Within r2SCAN, the (0001) surface of Ti2Pd2Sn (space group R-3m) (9.5 Å film) is found to have a specific surface energy of 1.82 J m-2.
A Cd substitutional on Zn (next to 4 Te) in Zn₃STe₂ (space group C222, orthorhombic) (on 1 of 12 sublattice sites) was studied in r2SCAN, where its substitution energy E_sub equals 0.18 eV.
A neutral Ba-on-Bi antisite in barium silver bismuth sulfide BaAgBiS₃ (space group P2₁/m, monoclinic) (24-atom host supercell, chemical potentials taken from the elemental phases) was studied in r2SCAN+D3(BJ)-ATM, where its formation energy E_f equals -2.76 eV.
intermetallic La₃Pd (space group Cmcm, orthorhombic) was studied in HISS, where its N(E) within ~0.4 eV of EF equals 1.077 states/eV per atom.
Al₅N₃As₂ (space group C2, monoclinic) was studied in vdW-DF-cx (remark: doubtful: it includes the strain energy of another functional's geometry), where its ΔEf equals -0.96 eV per atom.
A sheet of Pd5SnSe2 (space group I4/mmm) (2 layers) was studied in BEEF-vdW, where its cleaving energy equals 0.26 J m-2.
Cd substituting for Zn in CeZn2Al2 (space group I4/mmm) (1 in 10) was studied in PBEsol, where its N(E) within ~0.4 eV of EF equals 2.058 states/eV per atom, its spin polarization around the Fermi energy equals 51.95 %, its net spin magnetization integrated over the cell equals 3.404 Bohr magnetons and its largest atomic spin magnetic moment equals 0.625 Bohr magnetons.
Within MACE-MPA-0 (machine-learned potential), Zn₇S₃Te₃Se (space group Cm, monoclinic) is found to have a bulk modulus B of 50 GPa.
Within LDA, the lanthanum molybdenum oxide LaMoO₄ (space group C2/c, monoclinic) is found to have a N(E) within ~0.4 eV of EF of 0.613 states/eV per atom and a largest atomic spin magnetic moment of 0.000 Bohr magnetons.
the platinum silver oxide PtAgO₂ (space group P2/m, monoclinic) was studied in r2SCAN, where its density ρ equals 10.20 g/cc, its mean nearest-neighbour (NN) spacing equals 2.063 Å, its unit-cell edge length a equals 6.244 Å, its lattice parameter b equals 3.099 Å, its unit-cell edge length c equals 6.371 Å and its angle β between the conventional lattice vectors a and c equals 117.8 °.
Within rMS-RPBEl, a film with its surfaces parallel to the (0001) planes of intermetallic Mg₄PdAu₂ (thickness t ≈ 15 Å (ordered-cell indices), Cd substitution at the outermost Mg sites) is found to have a N(E) within ~0.2 eV of EF of 0.314 states/eV per atom.
the YTlSeTe(112̄0) surface (space group P6̄m2, hexagonal) (film 6.3 angstroms in thickness) was studied in HSEsol, where its theoretical minimum direct band gap equals 2.002 eV.
The (112̄0) facet of scandium hafnium tin carbide Sc₃HfSn₂C₂ (space group P3m1, trigonal) (film 5.0 angstroms in thickness) was studied in optB88-vdW, where its N(E) within ~0.2 eV of EF equals 0.634 states/eV per atom.
D022 VAl₃ was studied in MN12-SX, where its N(E) within ~0.4 eV of EF equals 0.187 states/eV per atom.
the intermetallic V₃Mo₂Cr₄(101̄0) surface (space group P3̄m1, trigonal) (film 7.2 angstroms in thickness) was studied in r2SCAN, where its mean nearest-neighbour (NN) spacing equals 2.393 Å, its slab thickness d between the centres of the outermost atoms equals 5.815 Å and its closest atom–atom distance equals 2.314 Å.
As measured, Cu2HgSnS4 (I-42m) has a = 5.566, c = 10.88 Å (stannite, 300 K). Within r2SCAN, Cu2HgSnS4 (space group I-42m) is found to have a unit-cell edge length a of 5.593 Å and a unit-cell edge length c of 10.92 Å.